Computed values

PBEsol on HSE06 geometries run on wurtzite gallium nitride, Ti_{i} center, charge +1, spin 3/2, about C3v symmetry, nucleus: Ga with 4 N at 1.95 to 1.96 Å, 3.8 Å from the atom with the most spin, mean of 3 alike (remark: the ground state is unsure; the isotropic part lacks core polarization) finished: isotropic ⁶⁹Ga hyperfine coupling a = 28.8 MHz, axial ⁶⁹Ga hyperfine coupling b (A∥ = a + 2b) = 0.63 MHz